Calculated properties

formula, system, method, remark, initial-state contribution to the O 1s binding energy shift from the average over O atoms in the defect-free film [eV], "initial-state contribution to the O 1s binding energy shift, referenced to the same atom with no defect present [eV]"
amorphous In-Zn oxide (In:Zn = 2:1), "O atom (bonded to 4 In; to 3 In without the defect; 3.73 Å from the defect) at interstitial H (charge -1; as H on metal; nearest metals In at 1.8 Å, In at 1.9 Å, Zn at 2.6 Å, In at 3.2 Å and Zn at 3.5 Å)", r²SCAN, "not checked against measurements; a learned potential made the glass; usually not the lowest form at this charge; without the cell's charged background, about 0.2 eV higher per unit of positive charge; with the core hole its sign may differ", -0.05, 0.18
InGaZnO4 (amorphous), "O atom (neighbours Zn at 1.88 Å (which has 4 O), Zn at 2.02 Å (4 O), Zn at 2.03 Å (4 O), In at 2.31 Å (4 O); 2.54 Å from the defect) at an O vacancy holding one H (charge -1; as H on metal; the missing O was bonded to 2 In, 1 Ga and 1 Zn; nearest metals In at 1.8 Å, Zn at 1.9 Å, Ga at 2.3 Å, In at 2.6 Å and Zn at 3.0 Å)", r²SCAN, "not checked against measurements; a learned potential made the glass; it may ionize in a larger cell; metals trap two of the electrons, and in HSE06 such forms are almost never as stable as charge +1; without the cell's charged background, about 0.2 eV higher per unit of positive charge; with the core hole its sign may differ", -0.54, -0.65
"amorphous multicomponent oxide with In, Ga and Zn cations in a mole ratio of 3:2:1", "O atom (bonded to 3 In and 1 Ga; 3.82 Å from the defect) at an O vacancy holding one H (charge +1; as H on metal; the missing O was bonded to 3 In; nearest metals In at 2.0 Å, In at 2.5 Å, In at 3.2 Å, In at 3.3 Å and Ga at 3.5 Å)", r²SCAN, "not checked against measurements; a learned potential made the glass; without the cell's charged background, about 0.2 eV higher per unit of positive charge; with the core hole its sign may differ", -0.12, 0.00
amorphous In-Ga oxide (In:Ga = 3:1), "O atom (neighbours Ga at 1.96 Å (which has 5 O), In at 2.22 Å (4 O), In at 2.25 Å (6 O), In at 2.27 Å (5 O); 2.55 Å from the defect) at an O vacancy holding one H (charge -1; as H on metal; the missing O was bonded to 3 In and 1 Ga; nearest metals In at 2.1 Å, In at 2.2 Å, Ga at 2.5 Å, In at 2.7 Å and In at 3.6 Å)", r²SCAN, "not checked against measurements; a learned potential made the glass; it may ionize in a larger cell; metals trap two of the electrons, and in HSE06 such forms are almost never as stable as charge +1; without the cell's charged background, about 0.2 eV higher per unit of positive charge; with the core hole its sign may differ", 0.57, 0.41
non-crystalline In-Ga oxide of metal composition In:Ga = 2:1, "O atom (bonded to 1 In and 2 Ga; to 2 In and 2 Ga without the defect; 3.16 Å from the defect) at two interstitial H from a split H2 (charge 0; as one H on metal and a hydroxyl; the metals nearest to either H are In at 1.7 Å, Ga at 2.5 Å, In at 2.7 Å, In at 2.8 Å and In at 3.0 Å)", r²SCAN, not checked against measurements; a learned potential made the glass; with the core hole its sign may differ, 0.03, -0.33
"amorphous multicomponent oxide with In, Ga and Zn cations in a mole ratio of 2:3:1", "O atom (bonded to 2 In and 2 Ga; 3.72 Å from the defect) at an O vacancy (charge 0; the missing O was bonded to 1 In and 2 Ga; nearest metals Ga at 1.6 Å, Ga at 1.6 Å, In at 2.3 Å, Ga at 3.5 Å and Ga at 3.8 Å)", r²SCAN, not checked against measurements; a learned potential made the glass; with the core hole its sign may differ, 0.62, 0.17
non-crystalline Ga-Zn oxide of metal composition Ga:Zn = 2:1, "O atom (bonded to 2 Ga and 1 Zn; 3.90 Å from the defect) at interstitial H (charge -1; as a hydroxyl; nearest metals Ga at 2.4 Å, Zn at 2.6 Å, Zn at 2.7 Å, Zn at 3.1 Å and Ga at 3.2 Å)", r²SCAN, "not checked against measurements; a learned potential made the glass; metals trap two of the electrons; without the cell's charged background, about 0.2 eV higher per unit of positive charge; with the core hole its sign may differ", 0.26, 0.09
amorphous In-Ga oxide (In:Ga = 1:2), "O atom (bonded to 1 In and 2 Ga; 2.85 Å from the defect) at an O vacancy holding one H (charge -1; as H on metal; the missing O was bonded to 1 In and 3 Ga; nearest metals Ga at 1.7 Å, Ga at 1.9 Å, Ga at 2.2 Å, In at 2.5 Å and Ga at 3.4 Å)", r²SCAN, "not checked against measurements; a learned potential made the glass; it may ionize in a larger cell; metals trap two of the electrons, and in HSE06 such forms are almost never as stable as charge +1; without the cell's charged background, about 0.2 eV higher per unit of positive charge; with the core hole its sign may differ", -0.38, -0.18
non-crystalline Ga-Zn oxide of metal composition Ga:Zn = 5:1, "O atom (bonded to 3 Ga; 3.18 Å from the defect) at an O vacancy (charge +2; the missing O was bonded to 3 Ga; nearest metals Ga at 1.9 Å, Ga at 2.2 Å, Ga at 2.3 Å, Ga at 3.0 Å and Ga at 3.5 Å)", r²SCAN, "not checked against measurements; a learned potential made the glass; without the cell's charged background, about 0.2 eV higher per unit of positive charge; with the core hole its sign may differ", 0.49, -0.01
amorphous Ga-Zn oxide (Ga:Zn = 1:1), "O atom (bonded to 1 Ga and 3 Zn; 2.96 Å from the defect) at an O vacancy with one H 4.0 Å away (charge -1; as H on metal; the missing O was bonded to 2 Ga and 2 Zn; the metals nearest to the vacant site are Ga at 1.3 Å, Zn at 1.8 Å, Zn at 2.1 Å, Zn at 3.2 Å and Zn at 3.4 Å)", r²SCAN, "not checked against measurements; a learned potential made the glass; metals trap two of the electrons; without the cell's charged background, about 0.2 eV higher per unit of positive charge; with the core hole its sign may differ", 0.32, -0.04
amorphous In-Ga-Zn oxide (In:Ga:Zn = 4:1:1), "O atom (bonded to 2 In, 1 Ga and 1 Zn; 3.98 Å from the defect) at an O vacancy holding one H (charge -1; as H on metal; the missing O was bonded to 4 In; nearest metals In at 1.8 Å, In at 2.1 Å, In at 2.5 Å, In at 2.5 Å and Ga at 3.4 Å)", r²SCAN, "not checked against measurements; a learned potential made the glass; it may ionize in a larger cell; metals trap two of the electrons, and in HSE06 such forms are almost never as stable as charge +1; without the cell's charged background, about 0.2 eV higher per unit of positive charge; with the core hole its sign may differ", -0.21, -0.22